formula  space group  system  functional  remark  result
cubic ScRhCuAl(110)  #216  13.1 Å thin film  LDA  -  D(E) averaged from about 0.2 eV below to about 0.2 eV above E_F 0.606 states/eV per atom
tetragonal Cd7Se5Te2  #119  neutral Cd vacancy defect (site 4 of 4), pure-element reservoirs, 28-atom supercell  LDA  doubtful: it includes the strain energy of another functional's geometry  defect formation enthalpy ΔH_f 2.49 eV
monoclinic SrCa5Zn6  #12  neutral Ca vacancy defect (site 3 of 3), calculated in a cell of 36 atoms  r2SCAN  -  average outward relaxation of the first-neighbor shell around the defect -0.780 Å; maximum host-atom displacement 0.976 Å
trigonal CsK2ScP2O8  #164  neutral H interstitial defect, calculated in a cell of 28 atoms  B3PW91  -  calculated widest band gap in the vicinity of the Fermi level 4.897 eV; calculated energy gap between occupied and unoccupied states 0.000 eV
Pt2AgCuAl4  Pmm2  -  PBEsol  -  volume 14.6 Å³ per atom
monoclinic Cu4Co2SiGeO10  #8  -  r2SCAN  -  formation energy -1.36 eV/atom
Ba2Cu6P3  P-62m  (10-10) surface, 6.7 Å film  PBEsol  -  workfunction 2.58 eV
trigonal LaHfSbO6  #149  -  SevenNet-l3i5 (machine-learned potential)  -  volume 14.7 Å³ per atom
ScPtPdIn  F-43m  Tl substituting for In, 1 in 8  WC  -  D(E) averaged from about 0.4 eV below to about 0.4 eV above E_F 0.495 states/eV per atom
monoclinic Pb8Cd2Te3SSe6  #6  -  GAM  doubtful: it includes the strain energy of another functional's geometry  alloy formation enthalpy from the R3m parent compounds Pb4CdS2Se3 and Pb4CdTe2Se3 3.070 meV/atom
orthorhombic TiGeO4  #26  N at the O position (next to 2 Ge and 1 Ti), site fraction 1/16  vdW-DF2  doubtful: it includes the strain energy of another functional's geometry  ΔE_sub 4.85 eV
Hf12ZrAl3  P4/mmm  -  AM05  -  D(E) averaged from about 0.4 eV below to about 0.4 eV above E_F 1.019 states/eV per atom
tetragonal BaMnPF  #129  neutral Mn vacancy defect, calculated in a cell of 32 atoms  r2SCAN  -  D(E) averaged from about 0.4 eV below to about 0.4 eV above E_F 0.229 states/eV per atom; total spin magnetic moment of the cell 33 μ_B; maximum local spin moment 4.300 μ_B
SrNi4P2  -  (001)-cut slab, approximately 9 Å thick, indexed in the unit cell of the ordered structure  LDA  -  D(E) averaged from about 0.2 eV below to about 0.2 eV above E_F 0.896 states/eV per atom
rhombohedral In5Ga2P6As  #160  neutral As antisite on the Ga site (next to 1 As and 3 P), pure-element reservoirs, 42-atom supercell  r2SCAN  -  defect formation enthalpy ΔH_f 2.10 eV
tetragonal SnCr2Te4  #141  neutral Sn vacancy defect, calculated in a cell of 28 atoms  AM05  doubtful: the moment doesn't fit the electron count, so bands are partly filled on this k-mesh  total spin magnetic moment of the cell 23.71 μ_B; maximum local spin moment 3.239 μ_B